Simulation summary

| Crystal | Space group | Functional | Remark | Magnetic moment [μB per atom] |
|---|---|---|---|---|
| MnTh2N3 | Immm | GGA-PBEsol | - | 0.0 |
| monoclinic Nb2VO5 | #12 | r²SCAN+U | - | 0.0 |
| tetragonal Sr5P2O2 | #123 | r²SCAN | - | 0.0 |
| tetragonal Ir4Ge3 | #139 | r²SCAN | the magnetic order is undecided | 0.2 |
| tetragonal Sr2TiSiO6 | #141 | r²SCAN | - | 0.0 |
| tetragonal MnFe2CoPt4 | #123 | r²SCAN | - | 0.7 |
| CaCu3GeTc3O12 | R-3 | r²SCAN+U | - | 0.0 |
| orthorhombic NiInO3 | #62 | r²SCAN+U | - | 0.2 |
| rhombohedral InSbO3 | #148 | r²SCAN+rVV10 | - | 0.0 |
| orthorhombic AgTiNS | #31 | r²SCAN | - | 0.0 |
| HgZn2O3 | Cmc21 | r²SCAN+rVV10 | - | 0.0 |
| monoclinic CsTlFeCrVO5(PO4) | #12 | r²SCAN+U | - | 0.0 |
| hexagonal Ti4VMoC3N3 | #194 | r²SCAN | - | 0.0 |
| CaMnFeNbN4 | P-421m | r²SCAN | - | 0.0 |
| monoclinic SrCa4Si2 | #11 | r²SCAN | the magnetic order is undecided | 0.1 |
| hexagonal Nb2MoTe4 | #169 | r²SCAN+rVV10 | - | 0.0 |